Calculations on monoclinic Ag₄SiGeS₂Te₄ [Cm] (m/n superlattice, m = 1, n = 1) with DFT (PBEsol) yield a formation energy per atom of -0.09 eV atom⁻¹.

Calculations on orthorhombic MnFePtNi₃ [Pmmm] (m/n superlattice, m = 1, n = 1) with r2SCAN meta-GGA (remark: doubtful: it includes the strain energy of another functional's geometry) yield a formation energy per atom of -0.12 eV atom⁻¹.

Calculations on monoclinic LaAlSe₂ [Pm] with DFT (PBEsol) yield a formation energy per atom of -1.39 eV atom⁻¹.

Calculations on ScCo2Al2 [I4/mmm] with DFT (PBEsol) yield a formation energy per atom of -0.28 eV atom⁻¹.

With HSE06 hybrid DFT, we obtain for orthorhombic BaSrNi₂Zn₂Si₄ [C222] a formation energy per atom of -0.33 eV atom⁻¹.

Calculations on a two-dimensional crystal of InSb₂Se with PET-MAD-S 1.6 (machine-learned potential) (remark: doubtful: it includes the strain energy of another functional's geometry) yield a formation energy per atom of -0.21 eV atom⁻¹.

Calculations on BaCaHg2Ge2 [P-6m2] (2 + 2 superlattice) with DFT (PBEsol) yield a formation energy per atom of -0.55 eV atom⁻¹.

Calculations on BaAgSb [P63/mmc] with PBEsol+D3(BJ) (remark: doubtful: it includes the strain energy of another functional's geometry) yield a formation energy per atom of -0.77 eV atom⁻¹.

Calculations on monoclinic Mg₂Pd₃Au₃ [P2₁/m] (m/n superlattice, m = 2, n = 2) with r2SCAN meta-GGA yield a formation energy per atom of -0.47 eV atom⁻¹.

With r2SCAN meta-GGA, we obtain for rhombohedral BaCa₂Zn₂CdIn [R3̄m] (m/n superlattice, m = 2, n = 2) a formation energy per atom of -0.33 eV atom⁻¹.

With HSE06 hybrid DFT, we obtain for GdVO4 [I41/amd] (remark: doubtful: it includes the strain energy of another functional's geometry) a formation energy per atom of -3.11 eV atom⁻¹.

With DFT-LDA, we obtain for tetragonal SrCaMg₂Cu₄ [P4/mmm] (m/n superlattice, m = 2, n = 2) (remark: doubtful: it includes the strain energy of another functional's geometry) a formation energy per atom of 0.10 eV atom⁻¹.

Calculations on A15 Ta₃Sb with MACE-MPA-0 (machine-learned potential) yield a formation energy per atom of -0.09 eV atom⁻¹.

With r2SCAN meta-GGA, we obtain for hexagonal Zr₃Sn [P6₃/mmc] a formation energy per atom of -0.39 eV atom⁻¹.

Calculations on cubic Hf₂C [Fd3̄m] with MS-PBEl (remark: doubtful: it includes the strain energy of another functional's geometry) yield a formation energy per atom of -0.73 eV atom⁻¹.

Calculations on trigonal PdCuIn₂Bi [P3m1] with AM05 (remark: doubtful: it includes the strain energy of another functional's geometry) yield a formation energy per atom of -0.11 eV atom⁻¹.